According to r2SCAN, a neutral missing Hf atom in Hf2TiNi4Si4 (space group Immm, orthorhombic) (33-atom cell, from the pure elements) has an energy of formation of 4.32 eV.

At the HSE06+D3(BJ) level, neutral Se on the S site (site 1 of 2) in TiSn4S2Se8 (space group P3m1, trigonal) (60-atom cell, from the pure elements) (remark: doubtful: it includes the strain energy of another functional's geometry) shows an energy of formation of 0.19 eV.

According to r2SCAN, a neutral missing Cr atom in CrCo5As (space group P4/mmm, tetragonal) (28-atom cell, from the pure elements) (remark: doubtful) has an energy of formation of 1.80 eV.

At the r2SCAN level, a neutral missing Ta atom (next to 2 As and 4 P) in Ta3MoAsP3 (space group Amm2, orthorhombic) (24-atom cell, from the pure elements) shows an energy of formation of 3.64 eV.

At the PBEsol level, neutral Si on the Ge site (next to 1 Si and 3 Sn) in ordered Sn0.5Si0.125Ge0.375 (space group Pm, monoclinic) (32-atom cell, from the pure elements) shows an energy of formation of 0.12 eV.

According to mBEEF, a neutral missing S atom in a sheet of PtS2 (36-atom cell, S-rich) (remark: doubtful: it includes the strain energy of another functional's geometry) has an energy of formation of 2.01 eV.

According to r2SCAN+rVV10, neutral Si on the W site (15-fold site) in W9NiSi6 (space group C2, monoclinic) (32-atom cell, from the pure elements) (remark: doubtful: it includes the strain energy of another functional's geometry) has an energy of formation of 1.42 eV.

According to MACE-MPA-0+D3(BJ) (machine-learned potential), a neutral missing Zr atom (4-fold site) in LaZr2NbO8 (space group C2, monoclinic) (24-atom cell, from the pure elements) has an energy of formation of 14.46 eV.

According to HSE06, a neutral missing Pt atom (next to 6 Au and 6 Pt) in Pt3Au2 (space group P-3m1, trigonal) (35-atom cell, Au-rich) (remark: doubtful: it includes the strain energy of another functional's geometry) has an energy of formation of 1.42 eV.

At the optB88-vdW level, neutral Se on the Pt site (site 2 of 5) in PtSeTe (space group P3m1, trigonal) (45-atom cell, from the pure elements) (remark: doubtful: it includes the strain energy of another functional's geometry) shows an energy of formation of 1.36 eV.

According to r2SCAN, a neutral missing O atom (site 3 of 3) in NaSrTa2O6 (space group Cmmm, orthorhombic) (30-atom cell, from the pure elements) (remark: doubtful: a label or description may not fit the structure that was computed) has an energy of formation of 6.94 eV.

At the BEEF-vdW level, neutral Cd on the Hg site (site 2 of 4) in CdHg4S2Se3 (space group Imm2, orthorhombic) (30-atom cell, from the pure elements) (remark: doubtful: it includes the strain energy of another functional's geometry) shows an energy of formation of -1.28 eV.

At the PET-OMAD-S (machine-learned potential) level, neutral Ti on the Mo site (next to 6 Mo and 2 Ti) in TiMo3 (space group Cmmm, orthorhombic) (36-atom cell, Mo-rich) shows an energy of formation of 0.07 eV.

At the PBEsol level, a neutral missing Ta atom in Cs2TaBr6 (space group Fm-3m, cubic) (36-atom cell, from the pure elements) shows an energy of formation of 3.53 eV.

According to r2SCAN, a neutral missing Ga atom (next to 1 As and 3 P) in In2GaP2As (space group Pm, monoclinic) (24-atom cell, from the pure elements) (remark: doubtful) has an energy of formation of 4.30 eV.

At the SevenNet-l3i5 (machine-learned potential) level, a neutral missing Ir atom in MgFeIr2 (space group P4/mmm, tetragonal) (32-atom cell, from the pure elements) shows an energy of formation of 0.62 eV.

According to LDA, a neutral B self-interstitial in CaPt3B (space group Pm, monoclinic) (30-atom cell, from the pure elements) (remark: doubtful: it includes the strain energy of another functional's geometry) has an energy of formation of 0.09 eV.

According to MACE-MPA-0 (machine-learned potential), a neutral H interstitial in NbRuPt2 (space group P4/mmm) (32-atom cell, from the pure elements) has an energy of formation of 0.46 eV.

According to PBEsol, a neutral Fe vacancy (next to 4 Fe, 6 Ni and 2 Pt) in Fe6PtNi5 (space group Cmmm) (36-atom cell, from the pure elements) has an energy of formation of 1.88 eV.

According to PBEsol, a neutral Ir-on-Cu antisite in MgIrCuAl (space group F-43m) (32-atom cell, from the pure elements) (remark: doubtful) has an energy of formation of -0.97 eV.

According to LDA, neutral Se on the S site (site 3 of 7) in Cd7HgS7Se (space group R3m, rhombohedral) (48-atom cell, from the pure elements) (remark: doubtful: it includes the strain energy of another functional's geometry) has an energy of formation of 0.20 eV.

According to HSE06, a neutral Ge self-interstitial in Sc4InGeC2 (space group P-6m2, hexagonal) (32-atom cell, from the pure elements) (remark: doubtful: it includes the strain energy of another functional's geometry) has an energy of formation of 1.82 eV.

At the r2SCAN+SOC level, a neutral missing In atom in Pt2CuIn (space group I4/mmm, tetragonal) (32-atom cell, from the pure elements) shows an energy of formation of 2.75 eV.

According to WC, a neutral Hf self-interstitial in Ba2HfZrO6 (space group Fm-3m, cubic) (40-atom cell, from the pure elements) (remark: doubtful: it includes the strain energy of another functional's geometry) has an energy of formation of 7.56 eV.